At the GFN1-xTB (tight binding) level, RhCu7 (space group #225) (under biaxial strain of +2% in the (001) plane, other dimensions fixed) shows a strain energy of 7.090 meV/atom and an average in-plane stress (σ_xx + σ_yy)/2 (tensile > 0) of 3.294 GPa. At the PET-OMat-S (machine-learned potential) level, B2 AgSc (space group Pm-3m) (-1% biaxial strain in the (001) plane) shows a strain energy of 0.607 meV/atom and an average in-plane stress (σ_xx + σ_yy)/2 (tensile > 0) of -0.471 GPa. According to PET-MAD-S 1.6+D3(BJ) (machine-learned potential), C8H10N2O6 (space group P1) (-2.4% uniaxial strain along [100]) has a strain energy of 0.306 meV/atom and a σ_uniaxial (tensile > 0) of -0.387 GPa. According to DFT (r2SCAN), 2H-CuAlO2 (space group P63/mmc) (+4.5% shear strain between [1-100] and [0001]) has a strain energy of 2.588 meV/atom and a shearing stress of 1.845 GPa. At the MACE-MPA-0 (machine-learned potential) level, KAg3CdC6N6 (space group #149) (+1.5% (0001) biaxial strain) (remark: doubtful: it relaxed to a cell whose proportions differ from the given one's by over 8%) shows a strain energy of 0.454 meV/atom and an average in-plane stress (σ_xx + σ_yy)/2 (tensile > 0) of 0.220 GPa. At the DFT (LDA) level, tetragonal zircon BiVO4 (space group #141) (ε_[001] = +1.5%, uniaxial) shows a strain energy of 2.185 meV/atom and a σ_uniaxial (tensile > 0) of 3.436 GPa. According to SevenNet-l3i5 (machine-learned potential), Fe9CoPt2 (space group C2/m) (+4.5% biaxial strain in the (001) plane) has a strain energy of 37.73 meV/atom and an average in-plane stress (σ_xx + σ_yy)/2 (tensile > 0) of 10.06 GPa. At the EAM (force field) level, NiAl3 (space group #47) (under biaxial strain of -2.4% in the (010) plane, other dimensions fixed) shows a strain energy of 15.26 meV/atom and an average in-plane stress (σ_xx + σ_yy)/2 (tensile > 0) of -8.022 GPa. At the SG4 level, In3Al2P2N2As (space group #6) (ε_[001] = +2%, uniaxial) shows a strain energy of 2.885 meV/atom and a σ_uniaxial (tensile > 0) of 2.410 GPa. According to mBEEF, ordered Sn0.5Ge0.5Se0.5Te0.5 (space group #160) (-1% (10-10) biaxial strain) has a strain energy of 1.493 meV/atom and an average in-plane stress (σ_xx + σ_yy)/2 (tensile > 0) of -0.892 GPa. According to PET-OMat-S (machine-learned potential), Fe6Cu3PdNi2 (space group #123) (under biaxial strain of -2.25% in the (001) plane, other dimensions fixed) has a strain energy of 12.91 meV/atom and an average in-plane stress (σ_xx + σ_yy)/2 (tensile > 0) of -6.450 GPa. According to PET-OMAD-S (machine-learned potential), Cs4CdZnGe2 (space group C2/m) (-3% biaxial strain in the (001) plane) has a strain energy of 6.037 meV/atom and an average in-plane stress (σ_xx + σ_yy)/2 (tensile > 0) of -0.833 GPa. At the EAM (force field) level, TiCu2 (space group Cmcm) (-0.75% uniaxial strain along [001]) (remark: doubtful: it relaxed to a cell whose proportions differ from the given one's by over 8%) shows a strain energy of 0.273 meV/atom and a σ_uniaxial (tensile > 0) of -0.855 GPa. At the DFT (PBEsol) level, ordered InP0.2As0.8 (space group #44) (+0.75% (100) biaxial strain) shows a strain energy of 0.851 meV/atom and an average in-plane stress (σ_xx + σ_yy)/2 (tensile > 0) of 0.841 GPa. According to r²SCAN+D3(BJ), ordered In0.75Ga0.25Se (space group #160) (+2% (0001) biaxial strain) has a strain energy of 6.070 meV/atom and an average in-plane stress (σ_xx + σ_yy)/2 (tensile > 0) of 1.701 GPa. At the rigid-ion Morse (force field) level, ordered Sr0.5Ca0.5O (space group #166) (-2% (0001) biaxial strain) shows a strain energy of 5.650 meV/atom and an average in-plane stress (σ_xx + σ_yy)/2 (tensile > 0) of -3.072 GPa. According to SevenNet-l3i5 (machine-learned potential), LiLa2RuO6 (space group P21/c) (-1.2% biaxial strain in the (001) plane) has a strain energy of 1.673 meV/atom and an average in-plane stress (σ_xx + σ_yy)/2 (tensile > 0) of -1.759 GPa. According to DFT (r2SCAN), ordered BaMgAl0.25Ga0.75 (space group #107) ([110] axis strained by +1.5%, remaining dimensions unchanged) has a strain energy of 1.319 meV/atom and a σ_uniaxial (tensile > 0) of 0.997 GPa. According to DFT (PBEsol), CdHfF6 (space group #123) (-1.5% (001) biaxial strain) has a strain energy of 7.173 meV/atom and an average in-plane stress (σ_xx + σ_yy)/2 (tensile > 0) of -3.824 GPa. At the PET-OMat-S (machine-learned potential) level, In5GaAs3Sb3 (space group #25) (under biaxial strain of +1.5% in the (100) plane, other dimensions fixed) shows a strain energy of 4.486 meV/atom and an average in-plane stress (σ_xx + σ_yy)/2 (tensile > 0) of 1.454 GPa. At the DFT (PBEsol) level, Fe3Cu4 (space group R3) (+1.5% biaxial strain in the (10-10) plane) (remark: doubtful) shows a strain energy of 4.847 meV/atom. At the DFT (PBEsol) level, Sr2TeSeV4O16 (space group #12) (ε_[100] = +0.5%, uniaxial) shows a strain energy of -0.005 meV/atom and a σ_uniaxial (tensile > 0) of 0.291 GPa. At the DFT (r2SCAN) level, K2NiF4-type Ca2GeO4 (space group I4/mmm) (+1.5% uniaxial strain along [110]) shows a strain energy of 1.657 meV/atom and a σ_uniaxial (tensile > 0) of 3.312 GPa. At the PET-OMat-S (machine-learned potential) level, L21 MnNi2Sb (ε_[001] = +2%, uniaxial) shows a strain energy of 0.148 meV/atom and a σ_uniaxial (tensile > 0) of 0.147 GPa. At the PET-MAD-S 1.6 (machine-learned potential) level, Mg2SiO4 (space group #164) (-0.8% (0001) biaxial strain) shows a strain energy of 1.062 meV/atom and an average in-plane stress (σ_xx + σ_yy)/2 (tensile > 0) of -2.059 GPa. At the DFT (r2SCAN) level, NbCoCu4 (space group #216) (under biaxial strain of +3% in the (001) plane, other dimensions fixed) (remark: doubtful) shows a strain energy of 28.19 meV/atom. According to PET-OMat-S (machine-learned potential), ordered Mg0.4Zn0.6S0.4Se0.6 (space group #44) (under biaxial strain of +2% in the (010) plane, other dimensions fixed) has a strain energy of 7.285 meV/atom and an average in-plane stress (σ_xx + σ_yy)/2 (tensile > 0) of 2.387 GPa. At the hybrid DFT (HSE06) level, C16 Al2Cu (ε_[100] = -1.5%, uniaxial) shows a strain energy of 1.661 meV/atom and a σ_uniaxial (tensile > 0) of -2.369 GPa. At the MEAM (force field) level, CoPd (space group #51) (-3% (001) biaxial strain) shows a strain energy of 45.93 meV/atom and an average in-plane stress (σ_xx + σ_yy)/2 (tensile > 0) of -19.63 GPa. At the r²SCAN+D3(BJ) level, C6H6N4O2 (space group P-1) (+2% biaxial strain in the (100) plane) shows a strain energy of 0.875 meV/atom and an average in-plane stress (σ_xx + σ_yy)/2 (tensile > 0) of 0.695 GPa. According to PET-OMat-S (machine-learned potential), ordered Mg0.2Cd0.4Hg0.4Te (space group #44) (+3% (001) biaxial strain) has a strain energy of 7.059 meV/atom and an average in-plane stress (σ_xx + σ_yy)/2 (tensile > 0) of 0.993 GPa. At the PET-MAD-S 1.6 (machine-learned potential) level, Cd6Zn2Se5Te3 (space group P3m1) (+2.25% shear strain between [0001] and [1-100]) shows a strain energy of 0.601 meV/atom and a shearing stress of 0.295 GPa.